## cubic hafnium monoboride
DFT-r2SCAN results
density: 11.19 g/cm³
cohesive energy: 6.75 eV/atom
states at Fermi level: 0.509 per eV per atom
observed: density = 12.8 g/cm³ (cubic B1, theoretical, from lattice)